Calculated properties

gaseous C2F6, name: hexafluoroethane by binary-encounter-Bethe (BEB) theory on G0W0 levels//ωB97X-D3(BJ) (remark: not checked against measurements) => σ_ion (total, electron impact, 15 eV) 0.0108 Å², σ_ion (total, electron impact, 20 eV) 0.743 Å², σ_ion (total, electron impact, 30 eV) 3.47 Å², σ_ion (total, electron impact, 50 eV) 6.95 Å², σ_ion (total, electron impact, 70 eV) 8.58 Å², σ_ion (total, electron impact, 100 eV) 9.47 Å²
non-crystalline In–Ga–Zn oxide with [In]:[Ga]:[Zn] = 4:2:3, O atom (neighbours Ga at 1.80 Å (which has 4 O), Zn at 2.08 Å (4 O), In at 2.12 Å (5 O)), quenched, defect-free, sample ID 6, 1 eV broadening applied, energy calibrant: measured ZnO peak by r2SCAN with half a core hole (remark: not checked against measurements; a learned potential made the glass) => O K-edge XAS peak cross-section (1st of 3 peaks) 1.16 Mb, cross section at the 2nd of 3 maxima in the O K-edge NEXAFS 1.11 Mb, O K-edge absorption cross section at the 3rd of 3 peaks 0.47 Mb
wurtzite AlN in P63mc, B on Al's site next to Zr on Al's site, charge -1, Cs symmetry, local vibrational mode: the 2nd highest of 2 by r²SCAN (remark: may lie within the host's longitudinal optical band) => ν_harm 943 1/cm, ω_harm (defect B: ¹¹B → ¹⁰B) 969 1/cm
an O vacancy near the interface of amorphous Al2O3 on ZnO(11-20), 0.5 Å into the ZnO from interface 1, total charge +2, reaction: H in the O vacancy + H on a nearby anion → the vacancy + H2 by r²SCAN (remark: one path at one site in one model; not checked against measurements) => back-reaction barrier, E_b,rev 0.11 eV